First-principles data

[ωB97X-D3(BJ)] gaseous SiCl3(OH)⁻, doublet, anion of: trichloro(hydroxy)silane: largest Cl-Si-O angle = 107 degrees